DFT results

compound & symmetry & system & functional & volume [A^3/atom] \\
\hline
Sn6Si3Ge & R3m & -0.5% uniaxial strain along [11-20] & MACE-MPA-0 (machine-learned potential) & 29.0 \\